Calculated properties

first transition state encountered when HF and H3O⁺ jointly cleave the Si-Ge bond of Si(OH)3-GeH3 (a cluster representing SiGe) in aqueous solution, 3 further explicit waters, etchant at 1 mol/L, its parts already together, associative path; at this point: Si-F forms and 2 H transfers | ωB97M-V/SMD//B3LYP-D4 | WBI of the Si–Ge bond to the leaving group 0.90 | IAO-derived charge of the silicon center 1.56 e | IAO partial charge of the leaving germanium atom 0.16 e | WBI of the forming Si–F bond 0.21
third transition state of the wet etch of SiGe by aqueous F⁻, for cleavage of the Si-Ge bond of the cluster SiF3-Ge(SiH3)3, 3 further explicit waters, etchant at 1 mol/L, associative path; at this point: Si-Ge breaks | ωB97M-V/SMD//B3LYP-D4 | WBI of the Si–Ge bond to the leaving group 0.05 | IAO-derived charge of the silicon center 2.06 e | IAO partial charge of the leaving germanium atom -0.58 e